DFT results

crystal, space group, system, observed, theory, remark, result
Ti, "Im-3m, no. 229", -, "shear modulus = 15.3 GPa (β (bcc), 1273 K, average computed from measured single-crystal constants); Ti (hcp, P63/mmc): Young's modulus = 110 GPa", EAM (force field), doubtful: the cell is unstable against strain in DFT, Hill shear modulus 30.45 GPa; polycrystalline Young's modulus (Hill) 83.81 GPa; elastic stiffness constant C11 120.1 GPa; elastic stiffness constant C12 109.2 GPa; elastic stiffness constant C44 77.30 GPa
Sc2O2Se, "I4/mmm, no. 139", -, -, rSCAN, -, average volume per atom 15 Å³/atom
Pb3Cd2S4Se, "R3m, no. 160", -, -, PBEsol, -, ΔHf -0.6 eV atom⁻¹
BaV3O7, "Pmmn, no. 59", -, -, r²SCAN, -, largest atomic spin magnetic moment 1.040 μ_B
InAl5As6, "Pmm2, no. 25", -, -, vdW-DF-C09, -, reciprocal of the direction-averaged inverse hole effective mass 0.376 m_0
HfTi4C2N3, R3m, -, -, vdW-DF2, -, electronic DOS in a window of about ±0.2 eV centered on the Fermi energy 0.303 states/eV per atom
1T-TiSe2, P-3m1, -, "density = 5.26 g/cm³ (hexagonal), a = 3.535 Å (CdI2 type)", rev-vdW-DF2, -, crystallographic density Dx 5.324 g/cm3; average nearest-neighbor distance 2.555 Å; cell length a 3.520 Å; unit cell dimension c 5.980 Å; Ti-site bond length averaged over the 6 nearest neighbours 2.555 Å
PtAgCu2, P2/m, -1% biaxial strain in the (001) plane, -, PBEsol, -, average volume per atom 14 Å³/atom
PbZnSeTe, "P3m1, no. 156", -, -, PET-OMat-S (machine-learned potential), -, elastic stiffness constant C11 46.08 GPa; elastic stiffness constant C12 22.35 GPa; elastic stiffness constant C13 23.36 GPa; elastic stiffness constant C33 48.21 GPa; elastic stiffness constant C44 -4.39 GPa
ZnSiPSb, R3m, -, -, PBE, -, DOS at the Fermi level 0.539 states/eV per atom; mean Fermi speed 4.456 10⁵ m/s
Ti3AlN, "Pm-3m, no. 221", +1.5% uniaxial strain along [110], -, RPBE, -, strain-induced change in total energy 0.710 meV per atom; tension-positive uniaxial stress 1.284 GPa
CS2, "Ima2, no. 46", -, -, HSE06@PBE, -, calculated electronic band gap 2.6 eV